DFT results

Ba2SrSi6 (R-3) by WC → mean density of states in a window of roughly ±0.4 eV centred on E_F 0.291 states/eV per atom
Sc2Nb2SnGe (Imma) by PBEsol → mean density of states in a window of roughly ±0.4 eV centred on E_F 0.784 states/eV per atom, maximum phonon frequency at Γ (simulation cell) 264.9 1/cm
Ga7AlN5As3 (P3m1), -4.5% biaxial strain in the (0001) plane, other dimensions held by HSEsol → mean density of states in a window of roughly ±0.4 eV centred on E_F 0.052 states/eV per atom, ΔE vs. the undeformed cell 64.22 meV per atom, average in-plane normal stress (+ tensile, − compressive) -17.23 GPa
Cd3Ag (Cmmm) by MS-PBEl → mean density of states in a window of roughly ±0.4 eV centred on E_F 0.302 states/eV per atom
SrMgPdSnGe (C2221) by PBEsol → mean density of states in a window of roughly ±0.4 eV centred on E_F 0.406 states/eV per atom, Voigt–Reuss–Hill shear modulus 27.87 GPa, Hill-averaged Young's modulus 73.07 GPa, maximum phonon frequency at Γ (simulation cell) 289.1 1/cm, SrMgPdGe2–SrMgPdSn2 mixing energy (I-4m2 endmembers as reference) 4.153 meV per atom, ν_VRH 0.311
NbMo4 (P-1) by r2SCAN+SOC → mean density of states in a window of roughly ±0.4 eV centred on E_F 0.493 states/eV per atom
Rb2PdCuCl6 (Fm-3m) by LDA → mean density of states in a window of roughly ±0.4 eV centred on E_F 0.229 states/eV per atom
Ca2Co4B4ON (Cmmm) by HSE06 → mean density of states in a window of roughly ±0.4 eV centred on E_F 0.253 states/eV per atom